Calculations on SnS-type Janus monolayer SiGeS₂ having Si–S atoms on the top face and Ge–S atoms on the bottom face (coherent reversal path at constant lattice, transition-state structure) with r²SCAN+rVV10 (remark: not checked against measurements) yield a shortest Ge-S distance (Ge with 5 neighbors) of 2.33 Å, a longest Ge-S distance (Ge with 5 neighbors) of 3.41 Å, a shortest Si-S distance (Si with 5 neighbors) of 2.22 Å and a longest Si-S distance (Si with 5 neighbors) of 3.38 Å.